Simulation summary

| Compound | Space group | Theory | Result |
|---|---|---|---|
| LiIn(CN2)2 | Pbcn | r²SCAN | density 3.54 g/cm³; decomposition energy (negative if stable) -23 meV per atom; cohesive energy 5.09 eV/atom |
| hexagonal Nb₃F₇ | P-6 | r²SCAN | density 4.55 g/cm³; decomposition energy (negative if stable) 298 meV per atom; cohesive energy 5.21 eV/atom |
| beta-ZrNBr | - | r2SCAN+rVV10 | density 5.48 g/cm³; decomposition energy (negative if stable) -190 meV per atom; cohesive energy 6.03 eV/atom |
| PdCu7 | Fm-3m | GGA-PBE | density 9.20 g/cm³; decomposition energy (negative if stable) 2 meV per atom; cohesive energy 3.59 eV/atom; electronic density of states at the Fermi level N(EF) 0.27 per eV per atom |